DFT results

According to ωB97M-V//PBE0-D3(BJ), gaseous Fe(dmp)3 (dmp: 3-dimethylaminopropyl) (remark: a ground state's spin is unsure) has an energy of the sextet relative to the quartet of 47.3 kJ/mol and an energy of the doublet relative to the quartet of 56.6 kJ/mol.